Simulation summary

crystal  symmetry  case  method  remark  result
Al2W2O7  C2/m  -  r²SCAN  -  minimum first-shell distance around Al 1.732 angstrom; longest center-to-vertex distance in the Al coordination polyhedron 1.842 angstrom
Al5 Ir1 Ta2  C2/m  -  r²SCAN  -  minimum first-shell distance around Al 2.760 angstrom; longest center-to-vertex distance in the Al coordination polyhedron 2.840 angstrom
kyanite (Al₂SiO₅)  P1̄  +2% biaxial strain in the (001) plane  r²SCAN  doubtful: a label or description may not fit the structure that was computed  minimum first-shell distance around Al 1.806 angstrom; longest center-to-vertex distance in the Al coordination polyhedron 2.016 angstrom; perpendicular strain ε_⊥ along the (001) normal -1.118 %
Al4 Ba1 O7  C2/c  -  HSE  -  minimum first-shell distance around Al 1.722 angstrom; longest center-to-vertex distance in the Al coordination polyhedron 1.810 angstrom
Ag2 Al5 Cu3  Cm  -  r²SCAN  -  minimum first-shell distance around Al 2.389 angstrom; longest center-to-vertex distance in the Al coordination polyhedron 3.267 angstrom
ZnAl2SnN4  Pm  -  r²SCAN  -  minimum first-shell distance around Al 1.866 angstrom; longest center-to-vertex distance in the Al coordination polyhedron 2.019 angstrom
Al1 Ga1 S1 Se1 Te1  Pc  -  r²SCAN  -  minimum first-shell distance around Al 2.272 angstrom; longest center-to-vertex distance in the Al coordination polyhedron 2.668 angstrom
Al4 N6 Sc1 Y1  Pm  -  GGA-PBEsol  -  minimum first-shell distance around Al 1.998 angstrom; longest center-to-vertex distance in the Al coordination polyhedron 2.217 angstrom